Within r2SCAN+rVV10, orthorhombic titanium molybdenum cobalt silicide Ti3MoCo2Si3 [Amm2] is found to have an E_f of -0.72 eV atom⁻¹. Within HSE06, hexagonal niobium nickel indium carbide Nb4NiInC2 [P-6m2] (remark: doubtful: it includes the strain energy of another functional's geometry) is found to have an E_f of -0.48 eV atom⁻¹. Within HSE06, V4AlSe8 [F-43m] (remark: doubtful: it includes the strain energy of another functional's geometry) is found to have an E_f of -1.02 eV atom⁻¹. Within r2SCAN, monoclinic Y-Ag-Mg-Ga compound Y2Ag2Mg2Ga [Cm] is found to have an E_f of -0.32 eV atom⁻¹.